Computed values

tetragonal (P4mm) PbZr<sub>0.5</sub>Ti<sub>0.5</sub>O<sub>3</sub>(001) sandwiched between short-circuited Pd(001) electrodes, 16 cation planes thick, ending in (Zr,Ti)O2 below and PbO above, ordered alloy, fcc Pd strained to fit the film, single domain, polarized toward the top interface, planes counted from the interface that the polarization points away from / r2SCAN+rVV10 (remark: not checked against measurements) / plane-resolved DOS at E = E<sub>F</sub> in cation plane no. 13 0.00075 per eV per cation / plane-resolved DOS at E = E<sub>F</sub> in cation plane no. 14 0.0062 per eV per cation / plane-resolved DOS at E = E<sub>F</sub> in cation plane no. 15 0.014 per eV per cation / plane-resolved DOS at E = E<sub>F</sub> in cation plane no. 16 0.14 per eV per cation